Calculations on EuIn2IrSn2 in Cmcm with PBE+U yield a ΔEf of -0.42 eV per atom.
Calculations on W2S3Te in P3m1 with DFT-PBEsol (remark: doubtful: it includes the strain energy of another functional's geometry) yield a ΔEf of -0.64 eV per atom.
With DFT-PBE, we obtain for MgCd2ZnO4 in P3m1 (remark: doubtful: it includes the strain energy of another functional's geometry) a ΔEf of -1.46 eV per atom.
With DFT-PBE, we obtain for Re2Se3Te in P3m1 (remark: doubtful: it includes the strain energy of another functional's geometry) a ΔEf of 0.07 eV per atom.
With PET-OMAD-S (machine-learned potential), we obtain for YScN2 in C2/m a ΔEf of -1.93 eV per atom.
Calculations on GaAlN2 in Pmc2_1 with DFT-PBE yield a ΔEf of -0.94 eV per atom.
Calculations on CsTlIBr in P4/mmm with PET-MAD-S 1.6 (machine-learned potential) yield a ΔEf of -1.44 eV per atom.
Calculations on Hg5S3Se2 in R3m with DFT-r2SCAN yield a ΔEf of -0.21 eV per atom.